1. Ni3Co2RuTa2 (Amm2): HSE06 hybrid DFT calculated band gap 0.00 eV
2. Cd2MgS3 (Cm), neutral S vacancy (V_S) (site 2 of 6), relative to the pure elements, supercell of 36 atoms: optPBE-vdW (remark: doubtful: it includes the strain energy of another functional's geometry) E_form 2.44 eV
3. vacancy-ordered double perovskite Cs2TeBr6 (111), 18.8 Å thick: OFR2 (remark: doubtful: it includes the strain energy of another functional's geometry) γ_surf 0.09 J/m2
4. La2Co3Ir (R-3m): PBEsol+SOC (remark: doubtful: it includes the strain energy of another functional's geometry) excess enthalpy over a mechanical mixture of Fd-3m LaIr2 and Fd-3m LaCo2 -42.08 meV atom⁻¹